β-cristobalite-type GeO$_2$ [I$\bar{4}$2d, tetragonal], (110) surface, t$_{film}$ = 7.2 Å
functional: SCAN
remark: doubtful: it includes the strain energy of another functional's geometry
surface energy: 1.63 J/m2

tetragonal La$_4$YSe$_5$ [I4/mmm, tetragonal], (110) surface, t$_{film}$ = 6.0 Å
functional: PET-OMAD-S (machine-learned potential)
surface energy: 0.48 J/m2

tetragonal TaAl [I4$_1$/amd, tetragonal], (101) surface, t$_{film}$ = 10.7 Å
functional: r2SCAN
surface energy: 2.17 J/m2

monoclinic LaGa$_3$ [C2/m, monoclinic], (010) surface, t$_{film}$ = 10.6 Å
functional: HSEsol
remark: doubtful: it includes the strain energy of another functional's geometry
surface energy: 1.14 J/m2